First-principles data

With PBEsol, we obtain for La2Zn5Sn [Cmcm, No. 63] (after r2SCAN structural relaxation, unit cell with a < c < b) a ballistic conductance per area (across the (001) plane) of 0.273 ×10¹⁵ S/m², a ballistic conductance per area (across the (100) plane) of 0.337 ×10¹⁵ S/m², a ballistic conductance per area (across the (010) plane) of 0.228 ×10¹⁵ S/m², a ballistic conductance per area (across the (110) plane) of 0.332 ×10¹⁵ S/m², a ballistic conductance per area (across the (101) plane) of 0.325 ×10¹⁵ S/m² and a ballistic conductance per area (across the (011) plane) of 0.267 ×10¹⁵ S/m².